First-principles data

With r2SCAN + T-matrix and Boltzmann transport, we obtain for Ge on C's site in 4H-SiC in P63mc (4H polytype, hexagonal (h) C site, charge +1, 1 unpaired electron, no free-carrier scattering, 1e20 defects/cm³, averaged over directions) (remark: this method missed its lab check on dopants that give free carriers; the defect's scattering is probably a little low; leaves out scattering by the defect's spin or reorientation; rough, as its electronic state depends on the k-points) a κ_lat at 300 K with boundary scattering (L = 20 nm) of 22.5 W/m·K, a κ_lat at 300 K with boundary scattering (L = 100 nm) of 43.2 W/m·K and a κ_lat at 300 K with boundary scattering (L = 1000 nm) of 70.1 W/m·K.
Calculations on the point defect O(As) in ZB GaAs (defect charge -1, O in a relaxed off-site position, scattering by free carriers excluded, 1e20 defects per cm³) with PBEsol (partly with r2SCAN force constants) + T-matrix and Boltzmann transport (remark: the same calculation in r2SCAN missed its lab check on dopants that give free carriers; the defect's scattering is probably a little low; from a small supercell, whose images affect the defect strongly; rough, as an atom is too loosely held to be harmonic) yield a lattice thermal conductivity at 300 K with defect scattering from force-constant changes only of 10.5 W/m·K.
With PBEsol (partly with r2SCAN force constants) + T-matrix and Boltzmann transport, we obtain for the point defect Bᵢ in C in Fd3̄m, No. 227 (defect charge +1, carrier-phonon scattering not included) (remark: the same calculation in r2SCAN missed its lab check on dopants that give free carriers; from a small supercell, whose images affect the defect strongly) a phononic thermal conductivity at 300 K with 1 × 10¹⁷ defects per cubic centimeter of 2290 W/m·K, a phonon thermal conductivity at 300 K and a defect density of 1 × 10¹⁸ cm⁻³ of 2130 W/m·K, a 300 K lattice thermal conductivity at a defect density of 1E19 cm-3 of 1410 W/m·K and a lattice heat conductivity for 1 × 10²⁰ defects per cubic centimetre at 300 K of 555 W/m·K.